Simulation summary

At the DFT-r2SCAN level, Fr2MoAuI6 in Fm-3m, no. 225 shows a net magnetization of 0.3 μB per atom.
According to DFT-PBEsol, L10 MnPd in P4/mmm (+3% uniaxial strain along [001], other dimensions held) has a net magnetization of 0.0 μB per atom.
According to DFT-HSE06, LiNiO2 in P21/c has a net magnetization of 0.2 μB per atom.
At the LAK level, rutile MoO2 in P4_2/mnm, no. 136 shows a net magnetization of 0.7 μB per atom.
At the DFT-PBEsol level, Mo2Co3Ni in P-6m2, no. 187 (remark: doubtful) shows a net magnetization of 0.3 μB per atom.
According to vdW-DF-cx, Rb2CrCl4 in I4/mmm, no. 139 has a net magnetization of 0.6 μB per atom.
According to DFT-PBEsol, ScCoMnGe2 in F222 has a net magnetization of 0.6 μB per atom.
At the DFT (LDA) level, Mn3FeAl4 in P4/mmm (+3% biaxial strain in the (110) plane) shows a net magnetization of 0.7 μB per atom.
According to DFT-PBEsol, TiAl in Fd-3m, no. 227 has a net magnetization of 0.6 μB per atom.
According to r2SCAN+D3(BJ), NaRhF6 in R-3, no. 148 ((0001) in-plane biaxial strain of -0.8%) has a net magnetization of 0.2 μB per atom.
At the r2SCAN+rVV10 level, ScTiCo4Al2 in P4/mmm, no. 123 shows a net magnetization of 0.1 μB per atom.
At the DFT (LDA) level, FeNiSi2 in P4/mmm, no. 123 shows a net magnetization of 0.1 μB per atom.
At the M06-SX level, Cu2MnSiSe4 in I-42m, no. 121 ((001) in-plane biaxial strain of +0.8%) shows a net magnetization of 0.6 μB per atom.
According to PBEsol+SOC, Nb5Fe in P4/mmm, no. 123 ((001) in-plane biaxial strain of -0.8%) has a net magnetization of 0.1 μB per atom.
According to N12, CsVSSe2 in P-1, no. 2 has a net magnetization of 0.1 μB per atom.
According to DFT-r2SCAN, Mn2Mo in I4/mmm, no. 139 (remark: doubtful) has a net magnetization of 1.7 μB per atom.
According to DFT-PBEsol, CoPt2Ni in P2/m (+1.2% biaxial strain in the (001) plane) has a net magnetization of 0.8 μB per atom.
According to DFT-r2SCAN, Ni5Al in Cmmm, no. 65 (-4.5% strain applied along the [001] axis) has a net magnetization of 0.3 μB per atom.
At the AM05 level, Mn2FeCoHfZrSi4 in P2, no. 3 shows a net magnetization of 0.6 μB per atom.
According to optB88-vdW, BaSr2NiO4 in C2/c (at 2.5 GPa) has a net magnetization of 0.2 μB per atom.
According to r2SCAN+rVV10, V3Co4Zn in R-3m, no. 166 has a net magnetization of 0.6 μB per atom.
At the optB88-vdW level, MnAu4 in C2/m, no. 12 (remark: not the ground state) shows a net magnetization of 0.0 μB per atom. Experimentally, MnAu4 (Ni4Mo type, I4/m) has a saturation moment per atom of 0.83 μB (extrapolated to 0 K).
According to MVS, SrMn2P2 in P-3m1, no. 164 has a net magnetization of 1.1 μB per atom.
According to BLYP, VRuAuZn in F-43m has a net magnetization of 0.4 μB per atom.